First-principles data

[Stillinger-Weber (force field)] trigonal ordered ZnS₀.₇₅Se₀.₂₅ in P3m1, under 3 GPa pressure: V/N = 20.0 Å³ per atom
[PET-OMat-S (machine-learned potential)] trigonal Ta₅ZrC₆ in P3̄m1, (0001) plane strained biaxially by -3%, remaining dimensions unchanged: strain energy per atom = 48.39 meV/atom, average in-plane stress (σ_xx + σ_yy)/2 (tensile > 0) = -24.18 GPa
[DFT-PBEsol] Pt2Pd2GeSi3 in Pm, -1.6% biaxial strain in the (001) plane: V/N = 14.8 Å³ per atom
[DFT-PBE] orthorhombic Nb₂TiHf₂N₅ in Immm: V/N = 10.9 Å³ per atom
[r2SCAN+rVV10] cubic TlI in F4̄3m: heat of formation = -0.70 eV per atom [lab value: TlI (Cmcm): formation enthalpy = -123.8 kJ/mol, or -0.6416 eV/atom (298 K)]
[DFT-PBE] rhombohedral Ni₂H in R3̄m, spins antiparallel between neighbouring (0001) planes: maximum local spin moment = 0.000 Bohr magnetons, ΔE relative to the ferromagnetic (FM) start = 2.77 meV per Ni atom
[DFT-PBE] rhombohedral Nb₅ZrN₆ in R32, +4.5% isotropic strain within the (101̄0) plane (remark: doubtful: the average over energy may be far from the value at the Fermi level itself, and can even change the other way): electronic density of states near the Fermi level (within about 0.4 eV) = 0.298 states/eV per atom
[DFT-PBEsol] bcc Ta: cell parameter a = 3.281 Å, mass per unit volume = 17.02 g/cm3, mean NN distance = 2.841 Å, smallest separation between any tantalum atom and another atom = 2.841 Å [lab value: a = 3.303 Å (body-centered cubic, 293 K), density = 16.6 g/cm³ (bulk)]